{"compound": "reduced-density amorphous InGaZnO4 (ρ = 5.53 g cm⁻³)", "system": "In atom (with a share of the trapped electrons; neighbours O at 2.14, 2.21, 2.22 and 2.56 Å; nearest metal Ga at 2.65 Å; 1.84 Å from the defect) at an O vacancy (charge 0; the missing O was bonded to 2 In and 1 Ga; nearest metals Ga at 1.8 Å, In at 1.8 Å, In at 2.7 Å, Ga at 2.9 Å and Zn at 3.3 Å)", "method": "HSE06 on r2SCAN geometries", "remark": "such values missed their lab check, which had only other elements; a learned potential made the glass", "quadrupole coupling C_Q of ¹¹⁵In [MHz]": -418, "field-gradient asymmetry η": 0.34}